First-principles data

A Zn atom (bonded to 5 O at 1.97 to 2.28 Å) in a-In–Ga–Zn–O with cation ratio In:Ga:Zn = 4:1:1 (defect-free, melt-quenched sample 4) was studied in LAK on r2SCAN geometries (remark: such values missed their lab check; a learned potential made the glass), where its quadrupole coupling C_Q of ⁶⁷Zn equals -18.3 MHz.
the aqueous oxidation of the Si-Si bond of SiF-Si across the dimer of a nine-atom cage cut from Si(100) and capped with H (a cluster model of silicon) by peracetic acid (3 additional explicit water molecules, 1 M etchant, stepwise oxidation) was studied in LC-ωPBE-D3(BJ)/SMD//B3LYP-D4 (remark: this method missed its lab check), where its Gibbs energy barrier at 25 °C (largest rise from the reactants or any minimum reached first) equals 83.9 kJ/mol and its log10 of the Eyring rate per bond in s⁻¹ (25 °C, 1 mol/L of etchant) equals -1.9.
Randomly distributed C interstitials in TiSi2 (titanium disilicide) in Fddd (defect-to-lattice-site ratio 11.9:100) was studied in r2SCAN on PBEsol geometries (remark: a cell changed shape, which a film might not allow), where its density of states at the Fermi level equals 0.31 states/(eV atom).
The reaction Ru(dmbd)(CO)3 → Ru(CO)3* + dmbd* (Ru(dmbd)(CO)3 = tricarbonyl(2,3-dimethylbutadiene)ruthenium) on bare Mo(110) (1.12 nm² cell) was studied in rev-vdW-DF2//r2SCAN+rVV10 (remark: r2SCAN+rVV10 missed its lab check on barriers; from a constrained structure, not a true saddle), where its activation barrier (from the adsorbed state) equals 0.95 eV and its transition-state energy (relative to the separated reactants) equals -4.12 eV.
Within r2SCAN+rVV10, the reaction 1/2 H2(g) → H(surface) on initially bare amorphous InGaZnO4, after adsorbing 15.5 H per nm² (1.16 nm² cell) (remark: not checked against measurements; a rebuilt layer, which a real surface needn't reach; electrons probably enter the slab's conduction band, so it's sensitive to the cell and method; one patch of a glass that a learned potential made) is found to have a mean reaction energy (from zero up to this coverage) of -0.29 eV and a mean reaction energy (from 12.0 per nm² up to this coverage) of 0.05 eV.
a two-atom system of uncharged Xe and Ta in free space (lowest electronic state found, relative to the separated-atom limit) was studied in scalar-relativistic PBE0 (remark: not checked against measurements; lacks spin-orbit coupling, which matters here), where its interaction energy (1.2 Å apart) equals 140.0 eV, its interaction energy (1.3 Å apart) equals 96.15 eV, its interaction energy (1.4 Å apart) equals 66.29 eV, its interaction energy (1.5 Å apart) equals 45.43 eV, its interaction energy (1.6 Å apart) equals 31.21 eV and its interaction energy (1.8 Å apart) equals 14.85 eV.
the gas-phase reaction Ru(PhEt)(dmbd) → Ru(dmbd) + PhEt (PhEt: ethylbenzene, dmbd: 2,3-dimethylbutadiene) was studied in PBE0-D3(BJ), where its shortest Ru-C distance to the leaving ligand in the reactant equals 2.193 Å, its longest Ru-C distance to the leaving ligand in the reactant equals 2.216 Å, its total Wiberg-Mayer bond order to the leaving ligand equals 1.84, its Bader charge on the leaving ligand in the reactant equals -0.19 e and its electronic dissociation energy to unrelaxed fragments equals 340 kJ/mol.
Within DFT-r2SCAN, an In atom (with a share of the trapped electrons; neighbours O at 2.14, 2.17, 2.20 and 2.32 Å; nearest metal In at 3.04 Å; 5.16 Å from the defect) at interstitial H (charge -1; as a hydroxyl; nearest metals In at 2.4 Å, Ga at 2.5 Å, In at 2.5 Å, In at 2.7 Å and Ga at 3.0 Å) in amorphous In-Ga oxide (In:Ga = 1:1) (remark: such values missed their lab check, which had only other elements; a learned potential made the glass; metals trap two of the electrons, and in HSE06 such forms are almost never as stable as charge +1; includes a lasting rearrangement of the glass) is found to have a quadrupole coupling C_Q of ¹¹⁵In of 340 MHz and a field-gradient asymmetry η of 0.16.
Within r2SCAN+rVV10, tetrahydrofuran adsorbed on hydroxylated α-Al2O3(0001), with 15.3 bridging OH per nm² (undissociated, 0.73 molecules/nm²) (remark: not checked against measurements) is found to have an adsorption energy (negative if bound) of -0.68 eV.
Ti(CH3CH(CH3)O)4 adsorbed on N/Ti-terminated TiN(100) was studied in r2SCAN+rVV10//rev-vdW-DF2 (remark: the same calculation in rev-vdW-DF2 missed its lab check), where its adsorption energy (negative if bound) equals -4.61 eV and its formation energy (against Ti(s), CH4(g), H2O(g) and H2(g)) equals 0.47 eV.
Within rev-vdW-DF2, C2H5(a) → C2H4(a) + H(a) on the Si-terminated (112) face of the tetragonal polymorph of MoSi2 (remark: not checked against measurements) is found to have a reaction energy (each species adsorbed separately) of 0.30 eV.
subsurface interstitial F under the Al-terminated θ-CuAl2(001) surface (the most weakly bound atom of an adsorbed layer of 5.5 F atoms/nm² (4 per cell), with the others left on the surface, most stable site 2.15 to 5 Å deep) was studied in rev-vdW-DF2, where its vibrational frequency of F in the fixed host (lowest of three modes) equals 126 cm⁻¹, its vibrational frequency of F in the fixed host (middle of three modes) equals 166 cm⁻¹ and its vibrational frequency of F in the fixed host (highest of three modes) equals 496 cm⁻¹.
Within transition-state theory on optB88-vdW//r2SCAN+rVV10, the reaction O-H* + Ti(NMe2)4 → O-Ti(NMe2)3* + HNMe2 (Ti(NMe2)4 = tetrakis(dimethylamido)titanium) at a full inhibitor layer of bis(dimethylamino)dimethylsilane (bound by SiMe2(NMe2)2 + H* → SiC4H12N* + C2H7N; 2.1 per nm²) on amorphous SiO2 film surface with an areal OH density of 4.1/nm² (surface cell area 1.45 nm², p = 10 Pa) (remark: not checked against measurements; an unconfirmed saddle; one patch of a glass that a learned potential made; the slab has a lower form; with estimated vibrations) is found to have a Arrhenius activation energy of the reaction from the adsorbed state (250 °C) of 0.56 eV, a log10 of the rate constant of the reaction from the adsorbed state in s⁻¹ (250 °C) of 5.9, a log10 of the reverse rate constant in s⁻¹ (250 °C) of 10.8 and a log10 of the reaction probability per collision (250 °C) of -4.7.
the reaction SiCl2F2* → SiClF2* + Cl* on Si-terminated tetragonal WSi2(112) was studied in harmonic transition-state theory on rev-vdW-DF2 (remark: this method missed its lab check on barriers; the saddle is mainly another motion than the bond's breaking), where its log10 of the forward rate constant in s⁻¹ (200 °C) equals 8.1, its log10 of the forward rate constant in s⁻¹ (300 °C) equals 8.7, its log10 of the forward rate constant in s⁻¹ (400 °C) equals 9.2, its log10 of the backward rate constant in s⁻¹ (300 °C, per site at unit coverages) equals -2.9 and its log10 of the reaction probability per collision from the gas (300 °C) equals -4.8.
Within binary-encounter-Bethe (BEB) theory on Hartree-Fock orbitals with an ωB97M-V threshold, gaseous IrOI2 (name: diiodooxoiridium) (remark: not checked against measurements; Hartree-Fock's electronic state may differ from DFT's) is found to have a total electron-impact ionization cross section at 10 eV of 0.0855 Å², a total electron-impact ionization cross section at 12 eV of 0.917 Å², a total electron-impact ionization cross section at 15 eV of 3.21 Å², a total electron-impact ionization cross section at 20 eV of 6.86 Å², a total electron-impact ionization cross section at 30 eV of 11.5 Å² and a total electron-impact ionization cross section at 50 eV of 14.7 Å².
Ga(CH3)3 on the clean Ti (0001) face (undissociated, 0.84 molecules/nm²) was studied in r2SCAN+rVV10 (remark: the slab's magnetism is unchecked; the slab's magnetism is probably much exaggerated; at best metastable, as a reacted form is lower in r2SCAN+rVV10), where its shortest bond from adsorbate Ga to surface Ti equals 2.64 Å, its shortest bond from adsorbate C to surface Ti equals 2.10 Å, its shortest bond from adsorbate H to surface Ti equals 2.09 Å, its largest change in Ga-C bond length on adsorption equals 0.253 Å and its largest change in C-H bond length on adsorption equals 0.037 Å.
tetragonal P42/nmc Hf0.75Zr0.25O2 with La substituting 6.25% of the cation sites and charge-compensating vacancies on 1.56% of the O sites (fully relaxed Hf23Zr7La2O63 supercell, one special quasi-random structure) was studied in DFT (LDA) (remark: the same calculation in r2SCAN+rVV10 missed its lab check; the tetragonal cell is distorted, and is tetragonal only on average; the cell is held, and may deform if free; linear only in small fields), where its mean static permittivity (at fixed strain) equals 33.5, its lowest principal static permittivity (at fixed strain) equals 24.6, its middle principal static permittivity (at fixed strain) equals 32.2 and its highest principal static permittivity (at fixed strain) equals 43.6.
gaseous MoMeCl2 (name: dichloro(methyl)molybdenum) was studied in PBE0-D3(BJ)//ωB97X-D3(BJ) (remark: not checked against measurements), where its vertical ionization energy equals 8.58 eV, its adiabatic ionization energy equals 8.36 eV, its vertical electron affinity equals 1.39 eV, its adiabatic electron affinity equals 2.04 eV and its anion vertical detachment energy equals 2.62 eV.
Within HSE06 ΔSCF on r2SCAN+rVV10 geometries, a Cl atom (bonded to Si, and to Hf of the surface; one of 3 alike) of intact adsorbed Si2Cl6 on hydroxyl-covered monoclinic HfO2(-111) with OH densities of 2.3 nm⁻² (terminal) and 2.3 nm⁻² (bridging) (adsorbed at a surface density of 0.76 × 10¹⁴ per cm²) (remark: its lab check passed, but had no case like this; partly dissociated, with a bond stretched by over 18%; at best metastable, as a reacted form is lower) is found to have a core-level Cl 2p3/2 binding energy (from the vacuum level of the adsorbate-free surface, calibrated to one measured line) of 203.59 eV.
LuNiC2 in Amm2 was studied in DFT-r2SCAN (remark: not checked against measurements; the lattice has imaginary phonons at 295 K in one or more functionals), where its share of the Fermi surface area (open sheets) equals 100 %.
Within PBEsol on HSE06 geometries, a substitutional silver impurity in diamond cubic silicon (charge -2, spin 1/2, about C1 symmetry, nucleus: Si with 4 Si at 2.36 to 2.37 Å, 7.64 Å from the atom with the most spin) (remark: the isotropic part lacks core polarization) is found to have an isotropic ²⁹Si hyperfine coupling a of -34.2 MHz and an axial ²⁹Si hyperfine coupling b (A∥ = a + 2b) of -2.62 MHz.
Within transition-state theory on ωB97M-V//PBE0-D3(BJ), the gas-phase reaction SiH2Cl2 + HF → SiH2FCl + HCl (remark: not checked against measurements; the barrier from the reactants' complex may be much higher) is found to have a log10 of the rate per molecule in s⁻¹ under 100 Pa of the co-reactant (200 °C) of -7.9, a log10 of the rate per molecule in s⁻¹ under 100 Pa of the co-reactant (300 °C) of -6.0 and a log10 of the rate per molecule in s⁻¹ under 100 Pa of the co-reactant (400 °C) of -4.6.
An ordered monolayer of the carboxylic acid C13H26O2 (R-COOH → RCOO* + ½ H2, R = dodecyl) on bare (0001)-oriented ruthenium surface (packing density 4.54 molecules/nm², 2 per supercell) was studied in rev-vdW-DF2 (remark: this kind of calculation missed its lab check), where its monolayer thickness (from the uncoated surface's top atom to the molecules', not counting H) equals 14.9 Å.
Within DFT-HSE06, aluminum in an interstitial position in rutile germanium dioxide in P42/mnm (each chemical potential set to the energy per atom of the pure element) (remark: a lower state may be missing; not checked against measurements) is found to have a formation energy with Fermi level in mid gap of -2.54 eV, a most stable charge with Fermi level in mid gap of 3 e and a formation energy with Fermi level at valence band top (charge +3) of -8.24 eV.